First-principles data

At the PBEsol on HSE06 geometries level, interstitial H (charge -1; 2.1 Å into the 4H-SiC from the interface at the C face (000-1) of 4H-SiC; nearest its centre are H at 0.0 Å, C at 1.1 Å and C at 1.9 Å) in a stack of nitrided SiO<sub>2</sub> on the (0001) and (000-1) faces of 4H-SiC (remark: atoms' shifts narrowly missed their lab check; one small model of the interface) shows an initial-state C 1s binding-energy shift caused by the defect (one atom 2.4 Å from the defect's centre, the higher in value of 2 sorts there) of -0.51 eV, an initial-state Si 2p binding-energy shift caused by the defect (one atom 2.4 Å from the defect's centre) of -0.78 eV, an initial-state Si 2p binding-energy shift caused by the defect (one atom 2.5 Å from the defect's centre) of -0.76 eV, an initial-state Si 2p binding-energy shift caused by the defect (one atom 2.9 Å from the defect's centre) of -0.39 eV, an initial-state N 1s binding-energy shift caused by the defect (one atom 2.9 Å from the defect's centre) of -0.28 eV and an initial-state C 1s binding-energy shift caused by the defect (one atom 3.2 Å from the defect's centre) of -0.54 eV.